First-principles data

Formula  Space group  Case  Theory  Remark  Result
(110)-oriented silicon with hydrogen surface termination outside the reaction site  -  gain peak (mostly the Si-H stretch of SiH2 bonded to C and Ge) in the infrared difference spectrum (after less before, reacting groups only, field normal to the surface, 20 cm-1 line width) of the step SiH3CH3(g) → SiH2CH3* + H* (at two bonded surface atoms (bare Ge and bare Ge)), lateral cell size 1.3 nm²  r2SCAN+rVV10  the product may have lower forms  harmonic wavenumber 2191 cm-1
OH⁻-induced cleavage of the Si-C bond of SiF3-CH2NH2 in water (cluster model of an as-deposited or plasma-treated low-k film)  -  associative attack at 1 molar etchant, with 3 more water molecules included explicitly  ωB97M-V/SMD//B3LYP-D4  this method missed its lab check  gas-phase electronic part of the Gibbs energy barrier at 25 °C 142.1 kJ/mol; continuum solvation part of the Gibbs energy barrier at 25 °C -38.2 kJ/mol; zero-point part of the Gibbs energy barrier at 25 °C 1.4 kJ/mol; thermal enthalpy part of the Gibbs energy barrier at 25 °C -2.8 kJ/mol; entropic (-TΔS) part of the Gibbs energy barrier at 25 °C 6.3 kJ/mol
Al vacancy near the interface of SiO2 on polar Al0.25Ga0.75N surfaces  -  0.6 Å into the Al0.25Ga0.75N from interface 1, the metal face, (0001), of Al0.25Ga0.75N against SiO2, at a site bonded to 3 N + 1 O  HSE06  one site in one model  net spin moment (charge state -3) 0.00 μB; shortest distance across the vacancy, N-O (charge state -3) 2.90 Å
amorphous SiOₓ with x = 1.5 (modelled as Si44O66)  -  reaction Si-Si + HCl → Si-Cl + H-Si of one molecule with one Si-Si bond, at one 2.31 Å bond picked as typical, with the attacked Si bonded to 1 O and 3 Si, and the leaving Si to 3 O and 1 Si at angles of 105°, 111° and 116° to the bond  rev-vdW-DF2 on r2SCAN+rVV10 geometries  the same calculation in r2SCAN+rVV10 missed its lab check on reaction energies; the glass is a bond-switching model  reaction energy (from the free gas and the empty glass, negative if favourable) 0.01 eV
monoclinic HfO2  -  Ca–vacancy complex (Ca_Hf–v_O), 3-coordinate O site, mean O–Hf bond length 2.08 Å, spin-only moments 0 μB (charge +2) and 1 μB (charge +1), charge +2 in a higher-lying local minimum  DD-r2SCAN + one-dimensional multiphonon theory with HSE06 coupling  may be a broken-symmetry spin state; one charge is never the lowest (negative U); the host also self-traps holes; from an extrapolated curve; such values missed their lab check badly, and real capture can be far faster  direct multiphonon capture cross-section at 300 K (hole capture at charge +1) 3.2e-17 cm²
cubic Y2O3  Ia-3  Al on Y's site next to a vacancy of O, charge -2, C1 symmetry  RPBE at r2SCAN's lattice  -  mean distance from Al to 2 O neighbours (for the defect's Al) 1.856 Å
MgO  Fm-3m  Zr on Mg's site, net spin 0 μB at charge +2 and 1 μB at charge +1  HSE06  such values missed their lab check  relaxation energy (charge +2, from the geometry of charge +1) 1.28 eV; Huang Rhys factor (charge +2, from the geometry of charge +1) 16; effective phonon energy (charge +2, along the +2/+1 configuration coordinate) 79 meV; relaxation energy (charge +1, from the geometry of charge +2) 1.29 eV; Huang Rhys factor (charge +1, from the geometry of charge +2) 16; effective phonon energy (charge +1, along the +2/+1 configuration coordinate) 77 meV
SiCl adsorbed on the O-precovered (10.2 nm⁻²), Co/Si-terminated CoSi(100) surface  -  simulation cell of 1.17 nm² in the surface plane  RPBE//rev-vdW-DF2  the same calculation in rev-vdW-DF2 missed its lab check on clean surfaces; the surface itself rearranges; the layer rearranges into a lower form than its reference; an adsorbed state may be short-lived; may include a further rebuilding of the surface  formation energy (against SiH4(g), HCl(g) and H2(g)) -0.86 eV; change in adsorption energy from the clean surface (positive if weaker) -0.03 eV